Relaxed structures from a DFT study of Ni(CH2CCH2) adsorbed on Ni-terminated δ-Ni2Si(100) (axes b < a < c) precovered with 8.6 SiCl per nm²

They can include metastable forms and reference structures, such as a clean host or a free molecule. Learned potentials proposed many of the starting structures, and made any amorphous part.

A slab (C3Cl9H4Ni49Si33), relaxed in rev-vdW-DF2 with the first 32 atoms held:
98
Lattice="10.2355 0 0 -0.551 10.2207 0 0 0 27.5" pbc="T T F"
Ni 0.311 1.679 6
Ni 7.85 4.234 6
Ni 5.154 6.789 6
Ni 2.457 9.344 6
Ni 4.737 0.949 6.646
Ni 2.041 3.504 6.646
Ni 9.58 6.059 6.646
Ni 6.883 8.614 6.646
Si 9.008 0.055 6.872
Si 6.311 2.61 6.872
Si 3.615 5.165 6.872
Si 0.918 7.72 6.872
Si 2.542 1.332 7.232
Si -0.155 3.887 7.232
Si 7.384 6.443 7.232
Si 4.687 8.998 7.232
Ni 8.507 2.226 7.459
Ni 5.81 4.782 7.459
Ni 3.114 7.337 7.459
Ni 0.417 9.892 7.459
Ni 6.777 0.401 8.104
Ni 4.081 2.956 8.104
Ni 1.384 5.511 8.104
Ni 8.923 8.067 8.104
Ni 0.762 2.154 8.508
Ni 8.3 4.709 8.508
Ni 5.604 7.264 8.508
Ni 2.907 9.819 8.508
Ni 9.268 0.329 9.154
Ni 6.571 2.884 9.154
Ni 3.874 5.439 9.154
Ni 1.178 7.994 9.154
Si 4.957 1.205 9.292
Si 9.841 6.323 9.294
Si 7.142 8.886 9.307
Si 2.313 3.747 9.501
Si 8.762 2.526 9.69
Si 6.05 5.094 9.73
Si 3.386 7.62 9.669
Si 0.7 10.15 9.739
Ni 7.631 6.717 9.929
Ni 4.957 9.264 9.949
Ni 0.144 4.168 9.977
Ni 2.784 1.585 10.171
Ni 7.298 0.85 10.588
Ni 4.538 3.43 10.569
Ni 9.377 8.514 10.585
Ni 1.859 6.112 10.696
Ni 0.272 1.714 10.901
Ni 7.869 4.285 10.981
Ni 2.555 9.311 10.99
Ni 5.015 6.823 11.161
Ni 9.588 6.091 11.536
Ni 4.947 0.962 11.575
Ni 6.869 8.579 11.565
Si 6.398 2.695 11.708
Si 3.48 5.021 11.755
Si 8.454 10.193 11.924
Si 0.841 7.709 12.1
Si 9.964 3.957 12.237
Si 7.442 6.432 12.232
Ni 0.463 9.933 12.231
Ni 1.868 3.162 12.28
Si 4.715 9.026 12.272
Ni 8.533 2.163 12.415
Si 2.901 1.093 12.52
Ni 5.802 4.869 12.467
Ni 3.03 7.531 12.805
Ni 4.251 2.941 13.063
Ni 8.85 8.061 13.074
Ni 6.919 0.311 13.184
Si 0.389 1.653 13.213
Ni 1.194 5.552 13.196
Ni 8.093 4.423 13.528
Si 4.904 6.533 13.592
Si 2.112 9.327 13.784
Si 5.214 1.299 14.216
Si 2.65 3.878 14.298
C 9.92 5.752 14.421
Si 7.584 2.223 14.484
Si 5.86 3.838 14.458
Si 7.472 9.089 14.469
Si 2.829 6.184 14.659
C 9.415 7.095 14.736
C 9.369 4.686 15.146
H -0.023 7.755 15.102
Cl 0.238 1.337 15.228
Cl 5.905 7.539 15.249
H 9.928 3.757 15.257
H 8.649 7.013 15.52
Cl 1.585 9.31 15.792
H 8.733 4.933 16.008
Cl 4.803 0.767 16.169
Cl 2.319 3.249 16.244
Cl 5.514 4.473 16.403
Cl 7.89 2.184 16.548
Cl 7.982 9.3 16.498
Cl 2.715 6.571 16.676

A slab (C3Cl9H4Ni49Si33), relaxed in rev-vdW-DF2 with the first 32 atoms held:
98
Lattice="10.2355 0 0 -0.551 10.2207 0 0 0 27.5" pbc="T T F"
Ni 0.311 1.679 6
Ni 7.85 4.234 6
Ni 5.154 6.789 6
Ni 2.457 9.344 6
Ni 4.737 0.949 6.646
Ni 2.041 3.504 6.646
Ni 9.58 6.059 6.646
Ni 6.883 8.614 6.646
Si 9.008 0.055 6.872
Si 6.311 2.61 6.872
Si 3.615 5.165 6.872
Si 0.918 7.72 6.872
Si 2.542 1.332 7.232
Si -0.155 3.887 7.232
Si 7.384 6.443 7.232
Si 4.687 8.998 7.232
Ni 8.507 2.226 7.459
Ni 5.81 4.782 7.459
Ni 3.114 7.337 7.459
Ni 0.417 9.892 7.459
Ni 6.777 0.401 8.104
Ni 4.081 2.956 8.104
Ni 1.384 5.511 8.104
Ni 8.923 8.067 8.104
Ni 0.762 2.154 8.508
Ni 8.3 4.709 8.508
Ni 5.604 7.264 8.508
Ni 2.907 9.819 8.508
Ni 9.268 0.329 9.154
Ni 6.571 2.884 9.154
Ni 3.874 5.439 9.154
Ni 1.178 7.994 9.154
Si 4.975 1.203 9.23
Si 9.838 6.321 9.297
Si 7.149 8.887 9.315
Si 2.3 3.781 9.471
Si 8.765 2.517 9.7
Si 6.05 5.088 9.729
Si 3.38 7.614 9.677
Si 0.692 10.138 9.739
Ni 7.628 6.72 9.935
Ni 4.958 9.257 9.915
Ni 2.784 1.609 9.987
Ni 0.135 4.158 10.008
Ni 7.311 0.843 10.608
Ni 4.526 3.423 10.584
Ni 9.397 8.544 10.62
Ni 1.824 6.116 10.698
Ni 0.28 1.666 10.922
Ni 7.826 4.244 10.998
Ni 2.543 9.307 11.004
Ni 5.032 6.824 11.173
Ni 4.886 0.95 11.481
Ni 9.537 6.088 11.528
Ni 6.862 8.607 11.572
Si 3.473 5.043 11.722
Si 6.362 2.64 11.772
Si 8.472 10.193 11.999
Si 0.795 7.677 12.145
Si 2.758 1.195 12.245
Ni 1.849 3.271 12.212
Si 7.388 6.426 12.229
Si 4.692 9.017 12.215
Si 9.917 3.962 12.263
Ni 0.532 9.906 12.369
Ni 8.516 2.156 12.459
Ni 5.746 4.826 12.463
Ni 2.991 7.53 12.787
Ni 4.266 2.776 13.098
Ni 8.807 8.064 13.081
Ni 6.769 0.393 13.192
Si 0.396 1.686 13.234
Ni 1.146 5.567 13.202
Ni 8.072 4.474 13.522
Si 4.858 6.499 13.593
Si 2.317 9.421 13.889
Si 4.731 0.781 14.181
Si 2.702 3.841 14.283
Si 7.382 9.143 14.418
Si 7.455 2.241 14.504
Si 5.756 3.828 14.48
C 9.9 5.788 14.451
Si 2.771 6.172 14.646
C 9.411 7.131 14.755
H -0.024 7.808 15.077
Cl 0.228 1.365 15.243
C 9.322 4.717 15.151
Cl 5.844 7.555 15.218
H 9.875 3.784 15.263
H 8.647 7.079 15.544
Cl 1.579 9.315 15.838
H 8.677 4.961 16.007
Cl 2.312 3.254 16.233
Cl 4.848 0.811 16.276
Cl 5.484 4.537 16.413
Cl 7.896 9.35 16.446
Cl 7.868 2.227 16.548
Cl 2.667 6.547 16.662

A slab (C3Cl9H4Ni49Si33, net moment 0.5 μB), relaxed in rev-vdW-DF2 with the first 32 atoms held:
98
Lattice="10.2355 0 0 -0.551 10.2207 0 0 0 27.5" pbc="T T F"
Ni 0.311 1.679 6
Ni 7.85 4.234 6
Ni 5.154 6.789 6
Ni 2.457 9.344 6
Ni 4.737 0.949 6.646
Ni 2.041 3.504 6.646
Ni 9.58 6.059 6.646
Ni 6.883 8.614 6.646
Si 9.008 0.055 6.872
Si 6.311 2.61 6.872
Si 3.615 5.165 6.872
Si 0.918 7.72 6.872
Si 2.542 1.332 7.232
Si -0.155 3.887 7.232
Si 7.384 6.443 7.232
Si 4.687 8.998 7.232
Ni 8.507 2.226 7.459
Ni 5.81 4.782 7.459
Ni 3.114 7.337 7.459
Ni 0.417 9.892 7.459
Ni 6.777 0.401 8.104
Ni 4.081 2.956 8.104
Ni 1.384 5.511 8.104
Ni 8.923 8.067 8.104
Ni 0.762 2.154 8.508
Ni 8.3 4.709 8.508
Ni 5.604 7.264 8.508
Ni 2.907 9.819 8.508
Ni 9.268 0.329 9.154
Ni 6.571 2.884 9.154
Ni 3.874 5.439 9.154
Ni 1.178 7.994 9.154
Si 4.987 1.214 9.331
Si 7.131 8.877 9.339
Si 2.291 3.767 9.35
Si 9.836 6.329 9.393
Si 8.79 2.501 9.69
Si 6.07 5.078 9.689
Si 3.379 7.608 9.748
Si 0.672 10.172 9.747
Ni 2.802 1.606 9.966
Ni 0.11 4.165 9.98
Ni 7.649 6.721 9.979
Ni 4.946 9.274 9.959
Ni 7.207 0.926 10.592
Ni 4.58 3.415 10.596
Ni 1.789 6.005 10.627
Ni 9.395 8.497 10.629
Ni 7.807 4.187 10.902
Ni 0.351 1.784 11.031
Ni 5.258 6.832 11.025
Ni 2.462 9.354 11.036
Ni 4.707 0.921 11.649
Si 9.072 0.159 11.667
Ni 2.103 3.558 11.7
Si 3.714 5.234 11.673
Ni 9.498 5.969 11.707
Ni 6.932 8.68 11.681
Si 6.294 2.593 11.912
Si 0.936 7.738 11.972
Si 2.494 1.308 12.264
Si -0.047 3.845 12.28
Si 7.341 6.552 12.28
Si 4.667 8.952 12.255
Ni 3.136 7.322 12.375
Ni 0.395 9.911 12.389
Ni 8.501 2.291 12.559
Ni 5.877 4.784 12.558
Ni 6.76 0.399 13.077
Ni 4.08 2.946 13.086
Si 7.974 4.365 13.235
Ni 1.277 5.694 13.245
Ni 9.133 7.953 13.255
Si 4.994 1.219 14.031
Si 7.277 8.895 14.026
Si 2.285 3.887 14.076
Si 3.182 6.4 14.387
Si -0.515 9.9 14.417
Si 8.4 1.14 14.495
Si 4.737 4.618 14.496
Si -0.197 6.516 14.717
Cl 8.459 4.859 15.304
Cl 1.438 2.968 15.73
Cl 6.399 7.93 15.72
Cl 4.198 0.407 15.816
Cl 3.112 7.26 16.326
Cl 0.293 9.871 16.328
Cl 7.891 1.635 16.457
Cl 5.303 4.219 16.459
Cl 0.001 6.708 16.798
Ni 4.794 8.984 16.952
H 6.801 6.979 18.525
C 5.252 8.409 18.717
C 4.242 9.348 18.819
H 3.205 9.04 18.992
H 5.025 0.166 19.081
C 6.143 7.552 19.181
H 6.25 7.393 20.259

A slab (C3Cl9H4Ni49Si33, net moment 0.5 μB), relaxed in rev-vdW-DF2 with the first 32 atoms held:
98
Lattice="10.2355 0 0 -0.551 10.2207 0 0 0 27.5" pbc="T T F"
Ni 0.311 1.679 6
Ni 7.85 4.234 6
Ni 5.154 6.789 6
Ni 2.457 9.344 6
Ni 4.737 0.949 6.646
Ni 2.041 3.504 6.646
Ni 9.58 6.059 6.646
Ni 6.883 8.614 6.646
Si 9.008 0.055 6.872
Si 6.311 2.61 6.872
Si 3.615 5.165 6.872
Si 0.918 7.72 6.872
Si 2.542 1.332 7.232
Si -0.155 3.887 7.232
Si 7.384 6.443 7.232
Si 4.687 8.998 7.232
Ni 8.507 2.226 7.459
Ni 5.81 4.782 7.459
Ni 3.114 7.337 7.459
Ni 0.417 9.892 7.459
Ni 6.777 0.401 8.104
Ni 4.081 2.956 8.104
Ni 1.384 5.511 8.104
Ni 8.923 8.067 8.104
Ni 0.762 2.154 8.508
Ni 8.3 4.709 8.508
Ni 5.604 7.264 8.508
Ni 2.907 9.819 8.508
Ni 9.268 0.329 9.154
Ni 6.571 2.884 9.154
Ni 3.874 5.439 9.154
Ni 1.178 7.994 9.154
Si 4.988 1.214 9.331
Si 2.29 3.768 9.349
Si 7.133 8.878 9.349
Si 9.836 6.33 9.404
Si 8.79 2.501 9.687
Si 6.068 5.078 9.688
Si 3.379 7.608 9.745
Si 0.674 10.171 9.746
Ni 2.803 1.607 9.963
Ni 0.108 4.167 9.982
Ni 7.648 6.719 9.981
Ni 4.948 9.274 9.964
Ni 7.21 0.926 10.598
Ni 4.58 3.417 10.598
Ni 1.786 6.006 10.624
Ni 9.394 8.492 10.619
Ni 7.804 4.184 10.902
Ni 0.347 1.78 11.026
Ni 5.251 6.831 11.029
Ni 2.463 9.348 11.036
Ni 4.707 0.92 11.645
Si 9.072 0.149 11.671
Ni 2.109 3.548 11.695
Si 3.706 5.236 11.676
Ni 9.49 5.963 11.74
Ni 6.923 8.685 11.696
Si 6.293 2.591 11.919
Si 0.925 7.727 11.972
Si 2.497 1.304 12.258
Si -0.042 3.833 12.278
Si 7.323 6.551 12.276
Si 4.66 8.953 12.258
Ni 3.128 7.324 12.386
Ni 0.403 9.907 12.37
Ni 8.505 2.283 12.565
Ni 5.868 4.781 12.563
Ni 6.739 0.414 13.081
Ni 4.093 2.922 13.084
Si 7.971 4.361 13.226
Ni 1.308 5.655 13.22
Ni 9.069 8.001 13.211
Si 4.964 1.189 14.065
Si 2.308 3.859 14.08
Si 7.229 8.907 14.08
Si 3.184 6.371 14.386
Si 9.691 9.915 14.371
Si 8.369 1.149 14.503
Si 4.744 4.59 14.503
Si -0.227 6.52 14.588
Cl 8.468 4.886 15.292
Cl 1.44 2.978 15.744
Cl 6.401 7.994 15.747
Cl 4.207 0.375 15.794
Cl 0.297 9.915 16.325
Cl 3.179 7.198 16.374
Cl 7.942 1.696 16.46
Cl 5.319 4.18 16.458
Cl -0.081 6.704 16.805
Ni 1.448 8.184 17.526
H 3.118 0.008 18.662
C 2.325 9.206 18.973
C 1.017 8.857 19.256
H 3.161 8.636 19.395
H 9.234 8.335 19.606
C -0.091 8.812 19.973
H -0.127 9.26 20.97

A slab (C3Cl9H4Ni49Si33), relaxed in rev-vdW-DF2 with the first 32 atoms held:
98
Lattice="10.2355 0 0 -0.551 10.2207 0 0 0 27.5" pbc="T T F"
Ni 0.311 1.679 6
Ni 7.85 4.234 6
Ni 5.154 6.789 6
Ni 2.457 9.344 6
Ni 4.737 0.949 6.646
Ni 2.041 3.504 6.646
Ni 9.58 6.059 6.646
Ni 6.883 8.614 6.646
Si 9.008 0.055 6.872
Si 6.311 2.61 6.872
Si 3.615 5.165 6.872
Si 0.918 7.72 6.872
Si 2.542 1.332 7.232
Si -0.155 3.887 7.232
Si 7.384 6.443 7.232
Si 4.687 8.998 7.232
Ni 8.507 2.226 7.459
Ni 5.81 4.782 7.459
Ni 3.114 7.337 7.459
Ni 0.417 9.892 7.459
Ni 6.777 0.401 8.104
Ni 4.081 2.956 8.104
Ni 1.384 5.511 8.104
Ni 8.923 8.067 8.104
Ni 0.762 2.154 8.508
Ni 8.3 4.709 8.508
Ni 5.604 7.264 8.508
Ni 2.907 9.819 8.508
Ni 9.268 0.329 9.154
Ni 6.571 2.884 9.154
Ni 3.874 5.439 9.154
Ni 1.178 7.994 9.154
Si 2.317 3.787 9.333
Si 9.839 6.343 9.339
Si 7.145 8.881 9.3
Si 4.999 1.252 9.366
Si 8.768 2.518 9.678
Si 6.074 5.026 9.707
Si 0.665 10.159 9.739
Si 3.382 7.572 9.755
Ni 2.8 1.599 9.938
Ni 0.102 4.169 9.915
Ni 7.602 6.686 9.95
Ni 4.946 9.288 9.883
Ni 9.38 8.492 10.56
Ni 7.216 1.01 10.658
Ni 4.589 3.477 10.654
Ni 1.85 5.994 10.665
Ni 0.249 1.711 11.03
Ni 2.402 9.253 11.048
Ni 7.773 4.049 11.154
Ni 5.086 6.545 11.159
Ni 6.741 8.479 11.546
Ni 4.67 0.868 11.627
Ni 1.995 3.485 11.551
Ni 9.469 6.019 11.558
Si 8.353 10.204 11.767
Si 6.285 2.559 12.148
Si 0.829 7.636 12.137
Si 4.544 8.856 12.078
Si 2.456 1.282 12.199
Si 10.013 3.832 12.161
Si 7.282 6.272 12.236
Si 3.548 5.052 12.273
Ni 0.339 9.872 12.316
Ni 3.054 7.262 12.549
Ni 8.659 2.093 12.847
Ni 5.795 4.666 12.908
Ni 3.936 2.877 13.002
Ni 1.217 5.473 13.013
Ni 8.84 8.082 12.97
Ni 6.677 0.263 13.06
Ni 8.331 4.561 13.697
Si 6.867 8.549 13.832
Si 0.051 0.931 13.94
Si 4.86 1.067 14.006
H 1.437 3.532 14.507
C -0.03 5.136 14.489
Si 3.282 7.628 14.615
C 1.16 4.528 14.825
H 8.808 6.75 14.805
Si 8.837 9.278 14.99
Si 8.238 2.615 15.085
Si 4.63 3.131 15.109
C 9.17 5.779 15.137
Si 6.559 4.326 15.155
Si 7.392 0.486 15.262
Cl 5.668 7.513 15.284
Cl 3.166 9.794 15.299
Cl 1.373 1.474 15.469
H 1.733 4.928 15.663
H 8.985 5.521 16.183
Cl 2.784 6.952 16.52
Cl 9.633 8.576 16.766
Cl 9.235 2.923 16.907
Cl 3.611 3.22 16.922
Cl 6.479 0.089 17.106
Cl 6.591 5.171 17.082
